Computed values

| crystal | space group | case | theory | remark | (0/-) acceptor level above the valence band [eV] | (0/-) acceptor level below the conduction band [eV] | (-/2-) double acceptor level above the valence band [eV] | (-/2-) double acceptor level below the conduction band [eV] |
|---|---|---|---|---|---|---|---|---|
| rhombohedral Sb2Te3 | R-3m | Cu incorporated on the Sb sublattice (CuSb) | r²SCAN+rVV10 with HSE06 band edges + a hydrogenic model with r²SCAN's band mass | an unsure finite-size correction; spin-orbit coupling matters here, and is left out; less sure for a partly filled d or f shell; this method missed its lab check | 0.00 | 0.43 | 0.00 | 0.43 |